HSE gives Se-site Cl (Cl_Se) (site 2 of 4) in KAsSe2 (No. 9) (1 in 16) (remark: doubtful: it includes the strain energy of another functional's geometry) a substitution energy E_sub of 0.06 eV. HISS predicts that the (100) surface of LaGe (Cmcm) (6.8 Å film) has a work function of 3.51 eV. GGA-PBEsol gives the scheelite-type calcium molybdate(101) surface (No. 88) (9.5 Å film) an EA of 2.50 eV. optB86b-vdW gives the (10-10) surface of In3PAs2 (P-3m1) (13.7 Å film) a DOS within ~0.2 eV of EF of 0.510 states/eV per atom. HSEsol gives a sheet of Hf2Ti2VSe10 (No. 12) (1 layer) a calculated band gap of 0.00 eV. rev-vdW-DF2 gives Y2Hf3Zn2 (No. 160) a DOS within ~0.4 eV of EF of 0.730 states/eV per atom. PET-OMAD-S (machine-learned potential) gives CsKS2 (No. 189) an elastic stiffness constant C44 of 14.33 GPa, a maximum zone-centre phonon frequency ω_max of the modelled cell of 482.9 cm-1, a mixing energy relative to KS and CsS in the P-62m structure of 9.936 meV per atom, a VRH Poisson's ratio of 0.278, a longitudinal wave velocity of the polycrystalline aggregate of 3.240 km/s and an aggregate shear-wave velocity VS of 1.797 km/s. r²SCAN predicts that a neutral Se vacancy in TiMo3S6Se2 (Pmm2) (48-atom cell, from the pure elements) (remark: doubtful: it includes the strain energy of another functional's geometry) has an E_f of 2.75 eV. TASK gives Mg2AgGaSeS3 (Cm) a photon energy at which the absorption coefficient reaches 10 μm⁻¹ of 4.133 eV, a R(589 nm) of 13.04 %, a refractive index n (λ = 589 nm) of 2.130, an absorption index k at 589 nm of 0.000, a refractive index n (λ = 193 nm) of 2.434 and an absorption index k at 193 nm of 0.847. GGA-PBEsol gives TlInF3 (I4/mmm) a volume of 18.5 Å³/atom. HISS predicts that a neutral In monovacancy (V_In) (site 3 of 8) in In8P5As3 (No. 156) (48-atom cell) has a calculated HOMO-LUMO gap of 0.000 eV. r²SCAN predicts that tungsten trioxide (WO3) (No. 113) has an a of 7.590 Å and a cell parameter along the c axis of 3.894 Å. GGA-PBEsol gives the InAl3PAs3(11-20) surface (No. 160) (4.1 Å film) an EA of 3.78 eV. GGA-PBEsol predicts that Fe2Co (No. 69) (remark: doubtful) has a DOS within ~0.2 eV of EF of 0.789 states/eV per atom. rVV10 gives S-site N (N_S) (site 5 of 5) in Zr4S5SeTe2 (No. 6) (1 in 15) a DOS within ~0.4 eV of EF of 0.159 states/eV per atom. r2SCAN+D3(BJ) gives In3SeF7 (No. 156) a volume of 21.0 Å³/atom.